Calculated properties

r2SCAN predicts that the O vacancy adjacent to an Al substitutional on Ti in rutile (titanium(IV) oxide) (charge +1, atom: Ti with 5 O at 1.77 to 1.97 Å, 2.2 Å from the defect) has a net Bader charge on Ti in the ground state of 2.27 e and a change in Ti Bader charge relative to the perfect crystal of -0.07 e.